Compound, Space group, Method, Formation energy [eV/atom]
SrBO4Cl, "Cm, #8", r2SCAN, -1.70
Sc2Cu2Ba3O5S2, "I4/mmm, #139", r2SCAN, -2.64